Simulation summary

| crystal | symmetry | system | theory | energy of substitution [eV] |
|---|---|---|---|---|
| tetragonal AuCu2GeTe4 | I-42m | S at the Te position, 1-in-16 replacement | DFT (PBEsol) | -0.24 |